DFT results

When an O atom (bonded to 2 In and 1 Ga; 3.88 Å from the defect) at interstitial H (charge +1; as a hydroxyl; nearest metals Zn at 2.4 Å, In at 2.6 Å, Zn at 2.6 Å, Zn at 2.8 Å and In at 2.9 Å) in amorphous InGaZnO4 of low density (5.24 g/cm³) is calculated with HSE06 on r2SCAN geometries (remark: such values missed their lab check; a learned potential made the glass), the oxygen-17 quadrupolar coupling C_Q is 5.91 MHz. When SiH3(NMe2) adsorbed on hydroxylated monoclinic HfO2(001), with 7.6 bridging OH per nm² (adsorbed without dissociation, 0.95/nm²) is calculated with r2SCAN+rVV10 (remark: not checked against measurements; partly dissociated, with a bond stretched by over 18%), the binding energy to the surface (negative if bound) is -1.01 eV. When a W atom (bonded to 1 O at 2.04 Å and 8 W at 2.60 to 3.27 Å; in the electrode's outer plane that the polarization points towards) in a stack of orthorhombic-phase Hf₀.₅Zr₀.₅O₂ layer contacted on both sides by tungsten (001) is calculated with r2SCAN (remark: one small model of the interface), the ground-state QTAIM charge of W is 0.34 e. When CrB-type calcium monosilicide is calculated with r2SCAN (remark: not checked against measurements), the area fraction of open FS sheets is 55 % and the fraction of the total Fermi surface area in closed electron pockets is 45 %. When F on N's site next to a vacancy of Ga in wurtzite GaN (P63mc) (charge 0, spin 1/2, about C1 symmetry, nucleus: Ga with 4 N at 1.92 to 1.96 Å, 1.92 Å from the atom with the most spin) is calculated with DD-PBE0 on HSE06 geometries (remark: the isotropic part lacks core polarization), the isotropic hf interaction constant a of ⁶⁹Ga is -94.7 MHz and the Ga-69 dipolar hyperfine constant A_dip (A∥ = A_iso + 2A_dip) is 0.88 MHz. We ran r2SCAN ΔSCF on r2SCAN+rVV10 geometries on a C atom (bonded to 3 H and C) of intact adsorbed EtOH on Ru(0001), with a quarter layer of O in hcp hollows (2×2) (coverage 0.99 per nm²) (remark: not checked against measurements) and found that its initial-state part of the C 1s shift (relative to C bonded to 3 H and C in gaseous EtOH, after adding the adsorbate-free surface's work function) is 1.34 eV. We ran PBEsol at r2SCAN's lattice on a H interstitial defect neighboring P replacing Si in beta-silicon nitride (charge -2, C1 symmetry, local vibrational mode: the 2nd highest of 2, a bend or wag of H across its bond to N) and found that its mode frequency (harmonic) is 1180 cm⁻¹. We ran HSE06 (relaxed in HSE06) on self-trapped holes (peroxide, charge state +2) in amorphous In-Ga-O (In:Ga = 1:2) (in a few-Å radius around an O site at the VB edge, original nearest neighbors Ga 1.87 Å, In 2.02 Å, In 2.05 Å) (remark: a learned potential made the glass; not checked against measurements, and a related check on crystals missed; one site in one model) and found that its effective U parameter (correlation energy) is -1.10 eV. When one Li adatom on freestanding perfect 1H-MoS₂ monolayer with the in-plane lattice expanded by 2% biaxially (at its landing site) is calculated with r2SCAN+rVV10 (remark: this method missed its lab check), the d_⊥ from the sheet mid-plane is 3.00 Å. When the CO⁺ + Co(CO)₂ + 2e⁻ fragmentation channel of gas-phase Co(CO)₃ under electron impact is calculated with B2GP-PLYP-D3(BJ)//ωB97X-D3(BJ) (remark: not checked against measurements; the double hybrid and the other functionals disagree; spin-contaminated), the thermochemical threshold at 0 K is 14.34 eV. We ran harmonic transition-state theory on optB88-vdW//rev-vdW-DF2 on the reaction Ni(iPr-dad)2* → Ni(iPr-dad)* + iPr-dad* on Ni/Si-terminated NiSi(111) (iPr-dad: 1,4-diisopropyl-1,4-diazabutadiene) (remark: the same calculation in rev-vdW-DF2 missed its lab check on barriers; the path may rise further; only an estimate, as no saddle converged) and found that its log₁₀ of the forward rate constant k_f (s⁻¹) at 200 °C is 8.2, its log₁₀ of the forward rate constant k_f (s⁻¹) at 300 °C is 8.8, its log₁₀ of the forward rate constant k_f (s⁻¹) at 400 °C is 9.3 and its log10 of the reactive sticking probability at 300 °C is 0.0. We ran r2SCAN+rVV10 on rescaled rev-vdW-DF2 geometries on substitutional Ti at the Si site 0.4 Å below the Sc-terminated ScSi(010) surface (axes c < a < b) (remark: the same calculation in rev-vdW-DF2 missed its lab check on pure metals; magnetic, but relaxed without spin; reference state: run without spin, though it may be magnetic) and found that its energy of the impurity at this site relative to the same kind of site 5.4 Å deep (negative means more stable here) is -0.25 eV. We ran RPBE//rev-vdW-DF2 on CH₃CH(CH₃)CH₃(ads) → CH₃CH(CH₂)CH₃(ads) + H(ads) on Al-terminated RuAl(100) and found that its apparent activation energy relative to the gas-phase reactant is 1.87 eV. When N_O in amorphous In-Ga-Zn-O (In:Ga:Zn = 5:1:6) (O site, d(O–Zn) = 2.02, 2.03 Å and d(O–In) = 2.17, 2.19 Å in the defect-free cell, E_F = E_CBM, chemical potentials from ½N₂ and ½O₂) is calculated with HISS (remark: a learned potential made the glass; not checked against measurements, and a related check on crystals missed; a single hole may be bound too weakly; one site in one model), the defect formation energy, q = 0 is 4.91 eV. When near-interface oxygen vacancy in a-Al₂O₃/a-InGaZn₄O₇ (0.2 Å into the amorphous InGaZn4O7 from interface 2, total charge +2, reaction: H in the O vacancy + H on a nearby anion → the vacancy + H2) is calculated with HISS (remark: one path at one site in one model; not checked against measurements), the forward reaction barrier is 0.91 eV, the back-reaction barrier, E_b,rev is 0.94 eV and the total-energy change from initial to final state is -0.03 eV. When the etch step (*NH)(*O)2SiF + CH3F(g) → (*NH)(*O)SiF2 + *OCH3 (CH3F breaking the Si-O back bond; NH in place of one of the site's O neighbours) on α-cristobalite SiO2(101) with 4.9 single silanols per nm² (1.63 nm² cell) is calculated with HSE06-D3(BJ)//r2SCAN+rVV10 with a ωB97M-V cluster correction (remark: r2SCAN+rVV10 missed its lab check on barriers), the activation energy from the adsorbed state is 3.46 eV, the transition-state energy relative to the separated reactants is 3.05 eV and the back-reaction barrier is 2.00 eV. When the reaction Zn (adatom) + Ga (top layer) → Zn (top layer) + Ga (adatom) (an adatom's exchange into the top layer) on clean GaP(110) surface (surface cell area 1.25 nm²) is calculated with RPBE//r2SCAN+rVV10 (remark: not checked against measurements), the activation energy is 1.30 eV and the reverse barrier relative to an intermediate state is 1.35 eV. When the ligand transfer F* + SOCl2 → Cl* + SOFCl, which hands Cl to a top Zn atom (originally bonded to 4 F and 1 O) on F-terminated wurtzite ZnO(101̄0) with 11.9 F/nm² (surface unit cell of 1.34 nm²) is calculated with rev-vdW-DF2//r2SCAN+rVV10 (remark: r2SCAN+rVV10 missed its lab check on barriers; the surface is metastable, as it has a lower form), the activation energy from the adsorbed state is 0.61 eV, the transition-state energy relative to the separated reactants is 0.29 eV and the energy barrier of the back reaction from the adsorbed products is 0.28 eV. We ran r2SCAN with semicore states on a Ga atom (bonded to 5 O at 1.84 to 2.14 Å) in amorphous In-Ga-Zn oxide (In:Ga:Zn = 4:2:3) (defect-free, quenched sample 1) (remark: such values missed their lab check; a learned potential made the glass; the sign means little, as η is near 1) and found that its ⁷¹Ga quadrupole coupling constant (C_Q) is 17.0 MHz. When one Ti atom on free-standing monolayer h-BN with a four-atom hole (one N and its three neighbours) is calculated with HSE06+rVV10 on r2SCAN+rVV10 geometries (remark: the same calculation in r2SCAN+rVV10 missed its lab check), the adsorption energy at the most stable site, relative to the isolated atom (positive = bound) is 11.31 eV and the energy at the most stable site relative to an adatom on the pristine sheet is -10.61 eV. We ran r2SCAN+rVV10 on single Mo atom on unsupported 1H-phase WS₂ monolayer with one substitutional O at an upper-face S site (at the energy maximum along the penetration reaction coordinate) and found that its closest Mo–W distance is 2.42 Å and its sheet deformation energy is 8.18 eV. We ran optB88-vdW//rev-vdW-DF2 on the reaction Al(Me-amd)(CH3)* → Al(Me-amd)* + CH3* on Al/Co-terminated CoAl(110) (Me-amd: N,N'-dimethylacetamidinate) (remark: the same calculation in rev-vdW-DF2 missed its lab check) and found that its intrinsic activation energy of the surface step, from the adsorbed reactant is 0.23 eV. We ran HSE06 + Boltzmann transport with a constant mean free path on Os₄La₇C₉ (C2/m) (r²SCAN geometry, b < c < a setting) (remark: the same calculation in r2SCAN missed its lab check) and found that its Hall carrier density at 295 K from the absolute value of the average Hall coefficient is 0.699 ×10²² cm⁻³ and its Hall mobility μ_H at 295 K per nanometer of mean free path is 1.27 cm²/(V s). When an In atom (neighbours O at 2.10, 2.11, 2.19, 2.19 and 2.21 Å; nearest metal Ga at 2.88 Å; 2.4 Å from the defect) at an O vacancy holding one H (charge 0; as H on metal; the missing O was bonded to 3 In and 1 Ga; nearest metals Ga at 2.2 Å, In at 2.4 Å, In at 2.5 Å, In at 2.6 Å and Zn at 3.1 Å) in amorphous oxide with a metal composition of In:Ga:Zn = 1:2:1 is calculated with HSE06 on r2SCAN geometries (remark: a learned potential made the glass; it may ionize in a larger cell; this form is never the stable one in HSE06), the s-channel spin population in the atom's projector augmented-wave sphere is 0.008 electrons, the on-site p spin magnetisation within the PAW radius is 0.001 electrons and the net spin of d character in the atom's projector augmented-wave sphere is 0.001 electrons.